First-principles data

r2SCAN run on SrCuSb(11-20) (P6_3/mmc, No. 194), 4.5 Å thick layer (remark: doubtful: it includes the strain energy of another functional's geometry) finished: surface energy σ = 0.81 J/m²